First-principles data

## cubic Hf2CaSrO6 (Fm-3m)
SCAN results
formation energy: -3.67 eV/atom